Simulation summary

- reaction Rh(acac)(CO)* → Rh(acac)* + CO* on Rh(111), acac: acetylacetonate: optB88-vdW//rev-vdW-DF2 (remark: the same calculation in rev-vdW-DF2 missed its lab check) forward activation barrier from the adsorbed reactant 0.51 eV
- gaseous Ga2I6 in the saturated vapor over solid Ga2I6, molecular crystal, sp. gr. P21/c, Z(primitive) = 2: r2SCAN-D4//rev-vdW-DF2 (remark: the same calculation in rev-vdW-DF2 missed its lab check on differences between like compounds; melting and decomposition are ignored) mole fraction at the temperature giving a vapor pressure of 1 Torr 0.40
- amorphous InGaZnO₄ generated with a cooling rate of 3 K/ps, Zn atom (bonded to 4 O; 3.55 Å from the defect) at an O vacancy (charge 0; the missing O was bonded to 2 Ga and 1 Zn; nearest metals Ga at 1.4 Å, Zn at 1.4 Å, Ga at 2.1 Å, Zn at 3.5 Å and Zn at 3.6 Å): r²SCAN (remark: not checked against measurements; a learned potential made the glass; with the core hole its sign may differ) Zn 1s binding energy shift in the initial-state approximation, relative to the Zn mean in the pristine film -0.07 eV, initial-state Zn 1s core-level binding energy shift relative to the same atom in the defect-free structure -0.21 eV
- adatom of H on free-standing monolayer WSe2 (2H) under 2% biaxial tension: rev-vdW-DF2 (remark: the same atoms are lower as another defect; such values missed their lab check) transition level ε(0/+) measured from the VBM 0.81 eV, donor ionization energy (0/+) 0.56 eV, vacuum-referenced (+1/0) charge transition level -4.60 eV, acceptor ionization energy (-/0) 1.34 eV, transition level ε(-/0) measured down from the CBM 0.02 eV, vacuum-referenced (0/-1) charge transition level -4.06 eV
- As-doped wurtzite Al₀.₆₇Sc₀.₃₃N (2.08% anion substitution), zero external stress, random alloy modelled by one Al₃₂Sc₁₆N₄₇As SQS: r2SCAN+rVV10 cell volume divided by the number of cation sites 23.36 Å^3, axial ratio c/a 1.526, average internal structural parameter u 0.3964
- AlMeCl2 adsorbed on amorphous Al2O3 with 7.2 OH per nm², molecularly adsorbed at 0.90 per nm²: r2SCAN+rVV10 (remark: one small patch, and a learned potential made the glass; the surface is metastable, as it has a lower form) adsorbate net charge from Bader analysis 0.05 e, adsorption-induced change in vacuum level, ΔE_vac 0.53 eV
- amorphous SiO2 with 4.1 OH per nm², reaction O-H* + Hf(NMe2)4 → O-Hf(NMe2)3* + HNMe2 (Hf(NMe2)4 = tetrakis(dimethylamido)hafnium) at a full inhibitor layer of CF3COOH (bound by CF3COOH + OH* → C2O2F3* + H2O; 3.4 per nm²), less one molecule per cell,, 1.45 nm² cell: HSE06-D3(BJ)//r2SCAN+rVV10 (remark: not checked against measurements; one patch of a glass that a learned potential made; the slab has a lower form) energy of the adsorbed products relative to the separated reactants -1.42 eV, reaction energy from the separated reactants to the separated products -1.14 eV
- amorphous InGaZnO_x (In/Ga/Zn molar ratio 1/3/6), Zn atom (neighbours O at 1.84, 1.90 and 1.98 Å; nearest metal Ga at 2.68 Å; 2.21 Å from the defect) at an O vacancy (charge +1; the missing O was bonded to 2 Ga and 2 Zn; nearest metals Ga at 1.8 Å, Zn at 2.2 Å, Zn at 2.4 Å, Ga at 3.0 Å and Zn at 3.1 Å): LAK on r2SCAN geometries (remark: a learned potential made the glass; it may ionize in a larger cell; this form is never the stable one in HSE06) atomic s spin population ρs in the PAW sphere 0.003 electrons, spin-up minus spin-down p occupancy of the atom's PAW sphere 0.015 electrons, d component of the site-projected spin magnetisation (PAW sphere) 0.015 electrons
- amorphous In-Ga oxide (In:Ga = 1:5), Ga atom (neighbours O at 1.85, 1.86, 1.87 and 1.88 Å; nearest metal Ga at 2.73 Å; 3.91 Å from the defect) at an O vacancy (charge +1; the missing O was bonded to 1 In and 2 Ga; nearest metals Ga at 1.5 Å, Ga at 2.5 Å, In at 2.6 Å, In at 3.4 Å and Ga at 3.6 Å): r²SCAN (remark: not checked against measurements; a learned potential made the glass; this method's Ga and In couplings were 30 to 70% too small in two measured radicals; the isotropic part lacks core polarization; this form is never the stable one in HSE06) isotropic ⁶⁹Ga hyperfine interaction A_iso 109 MHz, principal ⁶⁹Ga hyperfine coupling constant of smallest magnitude 105 MHz, gallium-69 principal hyperfine parameter A of intermediate magnitude 106 MHz, ⁶⁹Ga hyperfine coupling Azz (largest-magnitude principal value) 115 MHz
- short-circuited Al(001)/KNbO₃(001)/Al(001) capacitor with a tetragonal P4mm film, 16 cation planes thick, ending in NbO2 below and KO above, fcc Al strained to fit the film, abrupt single-domain model, polarized away from the top interface, at the interface that the polarization points toward: r2SCAN+rVV10 (remark: not checked against measurements; an electrode reconstructed) areal density of O(film)–Al(electrode) contacts 12.7 per nm², shortest O(film)–Al(electrode) distance 1.99 Å, average O–Al contact length (O in the film, Al in the electrode) 1.99 Å, areal density of Nb(film)–Al(electrode) contacts 25.4 per nm², shortest Nb(film)–Al(electrode) distance 2.85 Å, average Nb–Al contact length (Nb in the film, Al in the electrode) 2.85 Å
- initially adsorbate-free monoclinic ZrO₂(1̄11) after uptake of 6.8 HBr per nm², surface area of 1.33 nm² per cell: r2SCAN+rVV10 (remark: a rebuilt layer, which a real surface needn't reach) E_HOMO of the slab's top half (vs. vacuum level) -7.25 eV, local LUMO energy in the slab's upper half (vacuum level as zero) -4.57 eV
- gaseous IrClBr⁺, quintet, cation of: bromochloroiridium: PBE0-D3(BJ)//ωB97X-D3(BJ) (remark: the singlet is spin-contaminated, so the true gap may differ much; a ground state's spin is unsure) singlet energy relative to the quintet (without ZPE) 0.46 eV
- a-SiCN:H (21 at.% H, Si₄₆N₃₂C₂₆H₂₈), one He atom, at the bottleneck of one simulation cell, in a ring of 6 Si, 4 C and 2 N atoms, centered 1.35 Å from the nearest atom of the unperturbed glass, shortest contact He–H 1.80 Å: r2SCAN on r2SCAN+rVV10 geometries (remark: not checked against measurements; the glass is a bond-switching model) ETS − E_gas for permeation (TS: highest point of the easiest path through the glass, gas: free-gas reference state) 1.32 eV, Ea for diffusion (highest transition state on the easiest route through the glass vs. the most stable site) 1.31 eV
- the gas-phase dissociation Si(SiH3)2 → Si(SiH3) + SiH3: r2SCAN-D4//ωB97X-D3(BJ) (remark: not checked against measurements) 0 K bond dissociation energy 2.54 eV
- reaction Mo((CH3)3CN)2(N(CH3)2)2(NH)* + H* → Mo((CH3)3CN)2(N(CH3)2)(NH)* + HN(CH3)2* on Mo/N-terminated β-Mo2N(001): harmonic transition-state theory on optB88-vdW//rev-vdW-DF2 (remark: the same calculation in rev-vdW-DF2 missed its lab check on barriers; the program warned about an electronic state) log10 kb (s⁻¹ per site, unit coverages) at 300 °C -13.8
- amorphous InGaZnO_x (In/Ga/Zn molar ratio 3/1/2), In atom (bonded to 6 O; 3.87 Å from the defect) at interstitial H (charge -1; as a hydroxyl; nearest metals Ga at 2.4 Å, In at 2.6 Å, Zn at 2.7 Å, In at 2.7 Å and In at 2.9 Å): LAK on r2SCAN geometries (remark: such values missed their lab check, which had only other elements; a learned potential made the glass; metals trap two of the electrons, and in HSE06 such forms are almost never as stable as charge +1; includes a lasting rearrangement of the glass) ¹¹⁵In quadrupole coupling C_Q (eQV_zz/h) -196 MHz
- one Hf adatom on free-standing monolayer 1H-MoS₂ with a 21.8° pentagon-heptagon tilt boundary containing Mo-Mo bonds, at the first-order saddle point of the penetration path: r2SCAN+rVV10 distance from the sheet's mid-plane 0.44 Å, net Bader charge of Hf 1.71 e, atomic moment of hafnium by Hirshfeld analysis 0.12 Bohr magnetons, net spin magnetization 2 Bohr magnetons, shortest Hf-S distance 2.45 Å, shortest Hf-Mo distance 2.62 Å
- Si, zinc in an interstitial position, charge +1, spin 1/2, about Td symmetry, nucleus: Si with 4 Si at 2.35 to 2.36 Å, 4.72 Å from the atom with the most spin, mean of 4 alike: PBEsol on HSE06 geometries (remark: probably depends on the cell's size) Voronoi atomic spin population ρ 0.003 electrons
- gaseous Co(MeCp)(CO)2⁺, doublet, cation of: dicarbonyl(methylcyclopentadienyl)cobalt: ωB97X-D3(BJ) Hirshfeld charge on Co 0.18 e, net charge on the methylcyclopentadienyl ligand from Hirshfeld population analysis 0.44 e, sum of the C and O Hirshfeld charges in each carbonyl ligand 0.18 e, Hirshfeld spin on Co 1.00, methylcyclopentadienyl Hirshfeld spin population -0.02, Hirshfeld spin density on each carbonyl ligand 0.01
- amorphous InGaZnO_x (In/Ga/Zn molar ratio 1/1/2), H atom (neighbours Zn at 1.66 Å (which has 3 O), Zn at 1.67 Å (3 O); nearest O at 2.69 and 2.73 Å) at an O vacancy holding one H (charge +1; as H on metal; the missing O was bonded to 1 Ga and 2 Zn; nearest metals Zn at 1.7 Å, Zn at 1.8 Å, Ga at 2.6 Å, Zn at 3.1 Å and Ga at 3.2 Å): r²SCAN (remark: such values missed their lab check, which had only other elements; a learned potential made the glass) C_Q(²H) 0.062 MHz, electric field gradient asymmetry parameter 0.47
- polar orthorhombic (Pca21) ZrO2 with Mg on 3.12% of the cation sites and compensating vacancies on 1.56% of the O sites, stress-free, one quasi-random Zr31MgO63 cell, single domain, axis 1 the long one and 3 along the polarization as counted from fluorite: r2SCAN+rVV10 (remark: not checked against measurements) stiffness coefficient C44 81 GPa, stiffness coefficient C55 80 GPa, stiffness coefficient C66 115 GPa
- surface reaction CHCHCHCHCCHC* + O* ⟶ CCHCHCHCCHC* + OH* on the Ru(101̄1) slab: harmonic transition-state theory on optB88-vdW//rev-vdW-DF2 (remark: the same calculation in rev-vdW-DF2 missed its lab check on barriers) log10 of the forward rate constant in site⁻¹ s⁻¹ at 200 °C and unit coverages 0.3, log10 of the forward rate constant in site⁻¹ s⁻¹ at 300 °C and unit coverages 2.5, log10 of the forward rate constant in site⁻¹ s⁻¹ at 400 °C and unit coverages 4.1, log10 kb (s⁻¹ per site, unit coverages) at 300 °C 2.1
- gas-phase reaction Zn(OtBu)2 + H2S → Zn(OtBu)(SH) + tBuOH: CCSD(T)//PBE0-D3(BJ) (remark: not checked against measurements) heat of reaction at 298 K (ΔH, negative if exothermic) -45.4 kJ/mol
- the aqueous equilibrium [Au(H2O)4]³⁺ + C6H5N3 ⇌ [Au(C6H5N3)(H2O)3]³⁺ + H2O, ligand, in any protonation state: benzotriazole: r2SCAN-D4/SMD//B3LYP-D4 with no outer waters (remark: the same calculation in ωB97M-V/SMD missed its lab check; the method's mean absolute error on like measurements is 8.8 log units) decadic logarithm of the complexation constant at 25 °C 13.0
- Pd2Al in Pnma: rev-vdW-DF2 (remark: not checked against measurements; counts from a falsely ferromagnetic state of an element) Gibbs free energy of formation at 200 °C (harmonic approximation) -0.823 eV per atom, Gibbs free energy of formation at 300 °C (harmonic approximation) -0.822 eV per atom, Gibbs free energy of formation at 400 °C (harmonic approximation) -0.822 eV per atom
- the reaction AlCl2I* → AlCl2* + I* on Al/Sc-terminated Al3Sc(111): RPBE//rev-vdW-DF2 (remark: this method puts whole depositions too far uphill) reaction energy at infinite separation of the adsorbed species -0.18 eV
- bare TiN(100) slab, reaction [C2H3O2]* + MoO2Cl2 → Cl* + [C2H3O2]MoO2Cl* at a full inhibitor layer of acetic acid (bound by AcOH → C2H3O2* + ½ H2; 5.6 per nm²), 10 Pa gas pressure, 1.78 nm² cell: transition-state theory on rev-vdW-DF2//r2SCAN+rVV10 (remark: not checked against measurements; from a constrained structure, not a true saddle; the adsorbed precursor is ionized, so this holds only at about one per cell; with estimated vibrations) activation energy for reaction out of the adsorbed state from the Arrhenius equation at 400 °C 1.15 eV, log10 of the rate constant from the adsorbed state in s⁻¹ at 400 °C 2.0, lg(rf / s⁻¹) per site, reverse reaction excluded, T = 400 °C -6.9
- Al in Fm-3m, open step along [11-2] on the (111) surface, unreconstructed, one layer high, from the vicinal (465) surface with terraces 14.2 Å wide: LDA on rescaled PBEsol geometries (remark: the same calculation in r2SCAN+rVV10 missed its lab check) energy to form one repeat length of step edge 449 meV, step line energy 91.8 meV/Å
- single ruthenium adatom on Mo(110) whose surface layer is a quarter Pb: transition-state theory on r2SCAN+rVV10 (remark: not checked against measurements; the adatom is metastable, as it's lower once it enters or rearranges the surface; the added element's arrangement is assumed) jump rate per path along the easiest diffusion direction at 25 °C 7.4e-11 s⁻¹, jump rate per path along the easiest diffusion direction at 100 °C 2.2e-06 s⁻¹, jump rate per path along the easiest diffusion direction at 250 °C 0.26 s⁻¹, jump rate per path along the easiest diffusion direction at 400 °C 170 s⁻¹
- aqueous Ga(OH)₂(H₂O)-AsH₂ + OH⁻ reaction (Ga–As cleavage, GaAs cluster model), 1 M etchant, +2 explicit H2O, hydrolytic cleavage: ωB97M-V/C-PCM//B3LYP-D4 (remark: this method missed its lab check; the metal has fewer neighbors than in many solids, so may react far more easily than its film; the metal may hold too few waters; ωB97M-V's barriers on metals are below measured ones) Gibbs free energy of activation ΔG‡ at 25 °C for the greatest climb from the reactants or any previously reached minimum 87.7 kJ/mol, log10 of the Eyring rate constant per bond (s⁻¹) at 25 °C and 1 M etchant -2.6
- zinc-blende GeSi in F4̄3m, no. 216, beryllium on the silicon site: r²SCAN beryllium Bader net charge at a total defect charge of -2 1.49 e
- gas-phase DEA reaction e⁻ + TaO → Ta⁻ + O: CCSD(T)//ωB97X-D3(BJ) (remark: not checked against measurements; some of this molecule's thresholds have a large triples correction; includes a large, rough spin-orbit shift; an atom's spin-orbit lowering may be too small) thermochemical threshold Eth(0 K) 8.01 eV